{"compound": "PdWHf2", "space_group": "P4/mmm", "method": "r²SCAN", "plasma frequency [eV]": 4.94, "rms Fermi velocity [×10⁵ m/s]": 5.24, "resistivity times mean free path [×10⁻¹⁶ Ω m²]": 11.2, "lowest plasma frequency [eV]": 4.02, "highest plasma frequency [eV]": 5.34, "resistivity times mean free path along best axis [×10⁻¹⁶ Ω m²]": 9.50}
{"compound": "NiMoP", "space_group": "Pnma", "method": "r²SCAN", "elastic constant (C11) [GPa]": 376, "elastic constant (C12) [GPa]": 227, "elastic constant (C13) [GPa]": 195, "elastic constant (C22) [GPa]": 285, "elastic constant (C23) [GPa]": 229, "elastic constant (C33) [GPa]": 316}
{"compound": "Cu5CaP2", "space_group": "Immm", "method": "r²SCAN", "colour CIELAB (L*)": 64, "colour CIELAB (a*)": -5, "colour CIELAB (b*)": -9, "colour CIELAB (C*)": 10}
{"compound": "TaPaBaS6", "space_group": "P-31c", "method": "r2SCAN+rVV10", "electrons per atom (filled shells, Ba 5p)": 6.0, "band centre from the valence band top (filled shells, Ba 5p) [eV]": -12.09, "electrons per atom (filled shells, Pa 6d)": 2.7, "electrons per atom (filled shells, Pa 5f)": 1.7, "band centre from the valence band top (filled shells, Pa 5f) [eV]": -0.98, "electrons per atom (filled shells, Ta 5d)": 3.4}
{"compound": "AlPtPdY", "space_group": "P-6m2", "method": "r²SCAN", "reflectance (450 nm) [%]": 40, "reflectance (550 nm) [%]": 47, "reflectance (633 nm) [%]": 64, "reflectance (650 nm) [%]": 66}
{"compound": "ordered Ba0.1Sr0.4Ca0.5", "space_group": "P4/mmm", "method": "r²SCAN", "volume [Å³/atom]": 50.6}
{"compound": "AgPdSnSe4", "space_group": "Imma", "method": "r²SCAN", "states at the Fermi level per eV per atom of its element (Ag 4d)": 0.060, "states at the Fermi level per eV per atom of its element (Pd 4d)": 0.67, "states at the Fermi level per eV per atom of its element (Sn 5s)": 0.051, "states at the Fermi level per eV per atom of its element (Sn 5p)": 0.048, "states at the Fermi level per eV per atom of its element (Se 4p)": 0.32}
{"compound": "Ta4AlTe4Se4", "space_group": "F-43m", "method": "r2SCAN+rVV10", "net magnetic moment [μB/atom]": 0.07}
{"compound": "Rh5Zr4Y", "space_group": "P4/mmm", "method": "r²SCAN", "bulk modulus [GPa]": 148}
{"compound": "Li4SiO4", "space_group": "Cmcm", "method": "r²SCAN", "r2SCAN gap without the coupling [eV]": 6.24}
{"compound": "YPb2SbO6", "space_group": "C2/c", "system": "Sb-121 Mossbauer data", "method": "r²SCAN", "isomer shift against InSb (Sb) [mm/s]": 8.29, "quadrupole coupling (Sb) [mm/s]": -1.52, "field gradient Vzz (Sb) [×10²¹ V/m²]": 3.48, "field gradient's asymmetry (Sb)": 0.27}
{"compound": "Pd5Ni2La4", "space_group": "P2/m", "method": "r²SCAN", "states at the Fermi level [per eV per atom]": 0.54}